Computed values

With r2SCAN meta-GGA, we obtain for Mn2Ge (P-62m) a magnetic moment per atom of 2.09 μ_B/atom.
With r2SCAN meta-GGA, we obtain for monoclinic EuLi<sub>2</sub>O<sub>4</sub>Y (P2<sub>1</sub>) (remark: the magnetic order is undecided) a magnetic moment per atom of 0.75 μ_B/atom.